Computed values

orthorhombic Cd4Te3S [Pmm2]
functional: r2SCAN+rVV10
formation energy per atom: -0.56 eV/atom

monoclinic GdSn2TaV8O28 [P2_1]
functional: HSE
theoretical min. direct gap: 4.08 eV

rhombohedral Hf2NiAl3 [R-3m]
functional: GGA-PBEsol
theoretical Eg: 0.00 eV

monoclinic ScZr5N4 [C2/m]
functional: r²SCAN
bulk elastic modulus: 179 GPa